DFT results

optB86b-vdW predicts that Bi₂Te (No. 164) has a mass density of 8.64 g cm⁻³, an energy relative to competing phases of 9 meV atom⁻¹ and a total density of states (TDOS) at EF of 0.05 per eV per atom.
r2SCAN+rVV10 predicts that InAsS₄ (No. 10) has a mass density of 4.14 g cm⁻³, an energy relative to competing phases of 208 meV atom⁻¹ and an energy of cohesion of 3.19 eV per atom.